Crystal	System	Method	Remark	Oxygen K-edge XAS onset (0.25 Mb cross-section threshold) [eV]	Centre of gravity of the oxygen K-edge X-ray absorption spectrum over 528–548 eV [eV]	Oxygen K-edge absorption peak energy (1st of 3 peaks) [eV]	E_peak (O K-edge XAS, 2nd of 3 peaks) [eV]	O K-edge photoabsorption peak location (no. 3 of 3) [eV]
amorphous InGaZnO4 cooled from the melt at 270 K/ps	O atom (neighbours Ga at 1.84 Å (which has 4 O), In at 2.05 Å (4 O), In at 2.20 Å (6 O)), defect-free, quenched sample 2, 1 eV broadening, energy scale calibrated to ZnO's measured peak	LAK with a full core hole on r2SCAN geometries	such values missed their lab check; a learned potential made the glass	531.82	538.31	534.5	538.3	545.9